| Compound | Space group | Method | Mean E_vac for a set of vacancies [eV] |
|---|---|---|---|
| VMo₅ | Cmmm | DFT (r2SCAN) | 3.58 |